We ran PET-OMat-S (machine-learned potential) on Fe2OSe (space group Cmmm) (-1% biaxial strain parallel to (001)) and found that its energy relative to the unstrained cell is 3.333 meV/atom and its mean in-plane stress, positive in tension is -3.249 GPa.
When NbMoRuCo (space group Pmmm) (+2.4% biaxial strain in the (001) plane, other dimensions held) is calculated with PBEsol (remark: doubtful), the energy relative to the unstrained cell is 27.65 meV/atom.
We ran PBEsol on ZrGeO4 (space group Cmmm) (+3% uniaxial strain along [100]) and found that its energy relative to the unstrained cell is 9.584 meV/atom and its uniaxial stress, positive in tension is 9.408 GPa.
We ran PBE on pyrite-type ruthenium ditelluride (+1% biaxial strain parallel to (001)) and found that its energy relative to the unstrained cell is 3.747 meV/atom and its mean in-plane stress, positive in tension is 2.613 GPa.
We ran non-SCC DFTB (tight binding) on silicon dioxide (space group Ima2) (-0.8% biaxial strain parallel to (001)) and found that its energy relative to the unstrained cell is 0.902 meV/atom and its mean in-plane stress, positive in tension is -1.074 GPa.
We ran Tersoff (force field) on Ge2Si (space group C2/m) (+0.5% biaxial strain parallel to (010)) and found that its energy relative to the unstrained cell is 0.627 meV/atom and its mean in-plane stress, positive in tension is 0.909 GPa.
When SnSb2Te4 (space group I-4m2) (-2% uniaxial strain along [001]) is calculated with PBEsol, the energy relative to the unstrained cell is 3.830 meV/atom and the uniaxial stress, positive in tension is -2.045 GPa.
When ordered Zr0.5Ti0.5Si2 (space group F222) ([001] axis strained uniaxially by +2%) is calculated with PET-MAD-S 1.6 (machine-learned potential), the energy relative to the unstrained cell is 4.719 meV/atom and the uniaxial stress, positive in tension is 4.834 GPa.
We ran PBEsol on ordered In0.5Al0.5N (space group P3m1) (-1% biaxial strain parallel to (11-20)) and found that its energy relative to the unstrained cell is 2.622 meV/atom and its mean in-plane stress, positive in tension is -3.117 GPa.
We ran LDA on cesium hexaiodozirconate (space group Fm-3m) (+1.6% biaxial strain parallel to (001)) and found that its energy relative to the unstrained cell is 1.377 meV/atom and its mean in-plane stress, positive in tension is 0.317 GPa.
When ordered Ge1.5Si1.5N4 (space group C2) ([001] axis strained uniaxially by -2.4%) is calculated with PET-OMat-S+D3(BJ) (machine-learned potential), the energy relative to the unstrained cell is 3.962 meV/atom and the uniaxial stress, positive in tension is -4.839 GPa.
When Fe2PtPd3Ni2 (space group Amm2) (+3.6% strain along [010], no Poisson relaxation) is calculated with PET-OMat-S (machine-learned potential), the energy relative to the unstrained cell is 12.40 meV/atom and the uniaxial stress, positive in tension is 8.029 GPa.